Calculated properties

baddeleyite-type HfO₂, tin substitutional on hafnium paired with a tungsten substitutional on hafnium, -2 charge state, S = 1, near-C1 symmetry by HSE06 -> spin population summed over all Hf atoms 0.07 electrons, spin population summed over all O atoms 0.44 electrons, spin population summed over all Sn atoms 0.00 electrons, spin population summed over all W atoms 1.49 electrons